Calculated properties

1. 4H-silicon carbide, Mg on the C site (Mg_C), magnesium shifted off the quasicubic carbon position in the 4H phase, relaxed geometry, net charge +2, 2 unpaired electrons: r2SCAN Mg off-centering distance d_off 0.75 Å
2. tetragonal rutile stannic oxide, Mg on the Sn site (Mg_Sn), q = -2: r2SCAN Mg off-centering distance d_off 0.00 Å
3. indium gallium zinc oxide (R3m, #160), Mg on the Ga site (Mg_Ga), ordered approximant, net defect charge -1 e: r2SCAN Mg off-centering distance d_off 0.02 Å
4. c-boron nitride, Mg on the B site (Mg_B), +1 charge state with 2 unpaired e⁻: r2SCAN (remark: rough, as its spin state depends on the k-points) Mg off-centering distance d_off 0.01 Å
5. diamond-cubic germanium (Fd3̄m, #227), Mg at a substitutional site (Mg_Ge), q = -2: r2SCAN Mg off-centering distance d_off 0.00 Å
6. α-gallia (R3̄c, #167), Mg on the Ga site (Mg_Ga), q = -1: r2SCAN Mg off-centering distance d_off 0.01 Å